First-principles data

Calculations on a neutral Ge interstitial in La2ScGe2 (P4/mbm) (30-atom cell) with DFT-PBEsol yield an electronic density of states near the Fermi level (within about 0.4 eV) of 0.793 states/eV per atom.
With DFT-r2SCAN, we obtain for the neutral S self-interstitial in In5Te2SeS2 (#12) (periodic cell with 30 atoms) an electronic density of states near the Fermi level (within about 0.4 eV) of 0.317 states/eV per atom.
Calculations on Fe5Ni3 (#65) with DFT-PBEsol yield an electronic density of states near the Fermi level (within about 0.4 eV) of 1.174 states/eV per atom, an electron spin polarization in an energy window around E_F of -11.26 %, an arithmetic mean of the Voigt and Reuss shear moduli of 74.89 GPa, an E_VRH of 195.8 GPa, a max. Γ phonon freq. (computed cell) of 315.1 cm-1 and a largest atomic spin magnetic moment of 2.451 μB.
With HISS, we obtain for SnZn4Ag3Sr2 (#115) an electronic density of states near the Fermi level (within about 0.4 eV) of 0.374 states/eV per atom.